| compound | symmetry | theory | formation energy per atom [eV atom⁻¹] |
|---|---|---|---|
| BaPdMoO6 | P312 | r²SCAN | -1.87 |
| Zr4AgZn5 | P4/mmm | r²SCAN | -0.25 |
| Sr2Mg12Pt7 | P-6 | r²SCAN | -0.76 |
| YIr2Al4 | Pnma | r²SCAN | -0.86 |
| Ac2CuCoO6 | C2/m | r²SCAN+U | -2.42 |
| Mn2CoPt5 | Pbam | r²SCAN | -0.47 |
| PdPtZn | Cmcm | r²SCAN | -0.46 |
| V2CrNi6 | C2/m | r²SCAN | -0.10 |